First-principles data

La3ScZn4 (P4/mmm) | DFT (r2SCAN) | ⟨q<sub>Bader</sub>⟩(La): 1.08 e | ⟨q<sub>Bader</sub>⟩(Sc): 1.41 e | ⟨q<sub>Bader</sub>⟩(Zn): -1.16 e
RaCuCmSe<sub>3</sub> (Cmcm) | r2SCAN+rVV10 | atomic volume: 27.1 Å3/atom
Mo<sub>2</sub>O<sub>4</sub>(PO<sub>4</sub>) (P2<sub>1</sub>2<sub>1</sub>2<sub>1</sub>) | r2SCAN+U | molybdenum 4d density of states at the Fermi energy per eV per molybdenum atom: 0.23 | phosphorus 3p density of states at the Fermi energy per eV per phosphorus atom: 0.004 | oxygen 2p density of states at the Fermi energy per eV per oxygen atom: 0.033
CsGa(SeO<sub>3</sub>)<sub>2</sub> (C2/m) | DFT (r2SCAN) | VB1–VB2 splitting: 0.00 eV
ZrTiCo (P4/nmm) | DFT (r2SCAN) | DOS at E<sub>F</sub>: 0.85 per eV per atom
CaLaAgSe2S (Cmcm) | hybrid DFT (HSE06) | calculated lowest direct bandgap: 2.50 eV | calculated band gap with SOC: 2.16 eV
ordered Hf<sub>0.75</sub>Ti<sub>0.25</sub>V<sub>2</sub> (Cm) | DFT (r2SCAN) | magnetization M: 0.34 Bohr magnetons per atom
Au<sub>4</sub>SiSb (P-1) | DFT (r2SCAN) | DOS at E<sub>F</sub>: 0.27 per eV per atom